First-principles data

3C-silicon carbide, Sn dopant on a C site (Sn_C), charge +3, 3 unpaired electrons, no free-carrier scattering, 1e20 defects/cm³; r2SCAN + T-matrix and Boltzmann transport (remark: this method missed its lab check on dopants that give free carriers; the defect's scattering is probably a little low; leaves out scattering by the defect's spin or reorientation; may not be converged in the phonon mesh); reduction of the lattice thermal conductivity at 300 K: 65 %; added thermal resistivity at 300 K: 3.7 m K/kW
indium gallium zinc oxide (ZnInGaO4) in #160, K dopant on an In site (K_In), ordered model, charge -2, no free-carrier scattering, 1e20 defects/cm³, averaged over directions; PBEsol (partly with r2SCAN force constants) + T-matrix and Boltzmann transport (remark: the same calculation in r2SCAN missed its lab check on dopants that give free carriers; the defect's scattering is probably a little low; the real, disordered material conducts heat much less well; probably a little high, from the phonon mesh); reduction of the lattice thermal conductivity at 300 K: 14 %; added thermal resistivity at 300 K: 6.9 m K/kW
c-silicon, substitutional Rh dopant (Rh_Si), neutral, 1 unpaired electron, 1e20 defects/cm³; PBEsol (partly with r2SCAN force constants) + T-matrix and Boltzmann transport (remark: the same calculation in r2SCAN missed its lab check; leaves out scattering by the defect's spin or reorientation; rough, as its electronic state depends on the k-points); reduction of the lattice thermal conductivity at 300 K: 66 %; added thermal resistivity at 300 K: 15 m K/kW
monoclinic gallium oxide, Gd dopant on a Ga site (Gd_Ga), octahedral Ga site, neutral, 1e20 defects/cm³, averaged over directions; r2SCAN + T-matrix and Boltzmann transport (remark: this method missed its lab check; probably a little high, from the phonon mesh); reduction of the lattice thermal conductivity at 300 K: 28 %; added thermal resistivity at 300 K: 21 m K/kW
diamond (carbon), substitutional Co dopant (Co_C), charge -2, 3 unpaired electrons, no free-carrier scattering, 1e20 defects/cm³; r2SCAN + T-matrix and Boltzmann transport (remark: this method missed its lab check on dopants that give free carriers; leaves out scattering by the defect's spin or reorientation); reduction of the lattice thermal conductivity at 300 K: 76 %; added thermal resistivity at 300 K: 1.3 m K/kW
wurtzite AlN in P63mc, Cr on Al's site, neutral, 3 unpaired electrons, 1e20 defects/cm³, averaged over directions; PBEsol (partly with r2SCAN force constants) + T-matrix and Boltzmann transport (remark: the same calculation in r2SCAN missed its lab check; leaves out scattering by the defect's spin or reorientation; from a small supercell, whose images affect the defect strongly; the force constants are rough; sensitive to a small gap between the defect's levels); reduction of the lattice thermal conductivity at 300 K: 62 %; added thermal resistivity at 300 K: 5.2 m K/kW